First-principles data

PBEsol gives Ca3Zn9In2Ga in Fmm2, orthorhombic (remark: doubtful: the cell and its end members may not have kept one structure) a mixing energy relative to CaZn3Ga and CaZn3In in the I4mm structure of 1.196 meV/atom.